DFT results

With rev-vdW-DF2//r2SCAN+rVV10, we obtain for the reaction O-SiH2(NEt2)* + N2O → O-SiH(NEt2)(OH)* + N2 (oxidant's insertion; following O-H* + SiH2(NEt2)2 → O-SiH2(NEt2)* + HNEt2; the grafted Si is bonded to one O of the surface) on α-cristobalite SiO2(101) with 4.9 single silanols per nm² (1.63 nm² cell) (remark: not checked against measurements) an activation barrier from the adsorbed state of 1.88 eV, a transition state energy with respect to the isolated reactants of 1.68 eV, a reverse barrier height with respect to the products in their adsorbed state of 5.59 eV and an energetic span of the reaction path, desorption included (largest rise from any state to a later one) of 1.88 eV.

Calculations on the reaction Si2H6(g) + H* → SiH3* + SiH4(g) (exchange with a surface group; the molecule's Si atom gives one of its own H atoms to the leaving group, and takes the surface's) at a surface Si atom at a step's edge on hydrogen-covered silicon (001)-2×1 surface containing nonrebonded SB steps (A = 4.73 nm² per surface cell) with ωB97M-V//r2SCAN+rVV10 (remark: not checked against measurements) yield an activation barrier from the adsorbed state of 1.73 eV, a transition state energy with respect to the isolated reactants of 1.34 eV, a reverse barrier height with respect to the products in their adsorbed state of 1.81 eV and an energetic span of the reaction path, desorption included (largest rise from any state to a later one) of 1.73 eV.

With RPBE//r2SCAN+rVV10, we obtain for the etch step *NbOF2 + *F → NbOF3(g) (the Nb is an adatom, and takes F from the terrace) on Nb(110) with a terrace F coverage of 3.3 nm⁻² (surface area of 1.23 nm² per cell) (remark: not checked against measurements; its electronic state is in doubt) an energy barrier of 0.51 eV, an energy barrier of the back reaction from the adsorbed products of 0.24 eV and an effective barrier including desorption, defined as the largest rise from any state to a later state of 1.79 eV.

Calculations on the etch step NF3(g) → F (on 1 W) + NF2 (on 1 W) (NF3 breaking its N-F bond) on uncovered W(110) surface (surface area of 1.13 nm² per cell) with r2SCAN+rVV10 (remark: not checked against measurements) yield an intrinsic activation energy (relative to the adsorbed reactant) of 0.02 eV, a TS energy relative to separated reactants of -0.51 eV, a reverse barrier of 3.66 eV and an overall energy barrier (largest energy rise from any state to any later state) of 0.02 eV.

Calculations on the reaction Ru(C6H6)(chd) → C12H13Ru* + H* (by C-H scission; Ru(C6H6)(chd) = (benzene)(1,3-cyclohexadiene)ruthenium) on a-MoO3 with 4.1 OH/nm² (Mo native oxide model) (A = 1.46 nm² per cell) with r2SCAN+rVV10 (remark: this method missed its lab check on barriers; a lower path may exist; its electronic state is in doubt; one patch of a glass that a learned potential made) yield an Ea from the adsorbed state of 1.62 eV and a TS energy relative to separated reactants of -0.23 eV.

Calculations on the reaction O-H* + SiMe3(NEt2) → O-SiMe3* + HNEt2 (SiMe3(NEt2) = (diethylamino)trimethylsilane) on a-Al2O3 (7.2 OH/nm²) (A = 1.11 nm² per cell) with HSE06-D3(BJ)//r2SCAN+rVV10 (remark: r2SCAN+rVV10 missed its lab check on barriers; one patch of a glass that a learned potential made; the slab has a lower form) yield an Ea from the adsorbed state of 0.98 eV and a TS energy relative to separated reactants of -0.21 eV.

With RPBE//r2SCAN+rVV10, we obtain for the reaction AsH2* + H* → AsH* + H2(g) (elimination from an adsorbed fragment; the group's H leaves with the other site's H) at the two atoms of one dimer (Ge-AsH2 and Ge-H) on otherwise H-saturated Si(001)(2×1) (A = 2.36 nm² per surface cell) (remark: not checked against measurements; a spin crossing wasn't calculated) an activation energy Ea of 1.60 eV and an energetic span of the reaction path, desorption included (largest rise from any state to a later one) of 1.60 eV.

Calculations on the etch step (*Ge)(*GeH)2GeF + HF(g) + NH3(g) → (*Ge)(*GeH)GeF2 + *GeH2 + NH3(g) (HF breaking the Ge-Ge chain bond, with NH3 as the proton's relay) on (110) surface of germanium with every outermost atom terminated by a single hydrogen atom (simulation cell of 1.36 nm²) with HSE06-D3(BJ)//r2SCAN+rVV10 (remark: r2SCAN+rVV10 missed its lab check on barriers) yield an energy barrier from the adsorbed reactants to the transition state of 2.40 eV, a barrier height relative to the separated reactants of 1.46 eV and an energy barrier for the back reaction from the adsorbed product complex of 1.12 eV.

Calculations on the reaction N-H* + Ru(EtCp)(dmpd) → N-Ru(EtCp)* + Hdmpd (Ru(EtCp)(dmpd) = (2,4-dimethylpentadienyl)(ethylcyclopentadienyl)ruthenium) on a-Si3N4 surface bearing 4.3 NH2 groups and 4.3 NH groups per nm² (A = 1.16 nm² per cell) with rev-vdW-DF2//r2SCAN+rVV10 (remark: r2SCAN+rVV10 missed its lab check on barriers; crowded by its periodic images; its edge-sharing tetrahedra may be unusually reactive; one patch of a glass that a learned potential made; the saddle may be that of another motion; the slab has a lower form) yield an Ea from the adsorbed state of 1.25 eV and a TS energy relative to separated reactants of 0.41 eV.

With r2SCAN+rVV10, we obtain for the reaction [C5H7O2]* + Ru(C6H6)(chd) → [C5H7O2]Ru(C6H6)* + chd (Ru(C6H6)(chd) = (benzene)(1,3-cyclohexadiene)ruthenium) at a full inhibitor layer of acetylacetone (enol) (bound by Hacac → C5H7O2* + ½ H2; 3.4 per nm²) on bare TiN(100) slab (A = 1.78 nm² per cell) (remark: not checked against measurements; from a constrained structure, not a true saddle; its electronic state is in doubt) an Ea from the adsorbed state of 5.38 eV.

With RPBE//r2SCAN+rVV10, we obtain for the reaction SiH2Cl2(g) → SiHCl2* + H* (dissociative adsorption; SiHCl2 goes to the C atom and H to the Si atom) at an atom of a step's edge and a top atom bonded to it (bare C and bare Si) on stepped (0001) surface of 4H-SiC (bilayer step height), all other surface sites capped by H (A = 2.62 nm² per surface cell) (remark: r2SCAN+rVV10 missed its lab check on barriers) an activation barrier from the adsorbed state of 0.24 eV, a transition state energy with respect to the isolated reactants of 0.37 eV, a reverse barrier of 1.84 eV and an overall activation energy, largest rise from any state to a later one of 0.37 eV.

With rev-vdW-DF2//r2SCAN+rVV10, we obtain for the reaction Bi (adatom) + As (top layer) → Bi (top layer) + As (adatom) (an adatom's exchange into the top layer) on clean AlAs(110) (1.36 nm² cell) (remark: not checked against measurements; a lower path may exist) an activation energy Ea of 1.56 eV and a reverse barrier of 0.68 eV.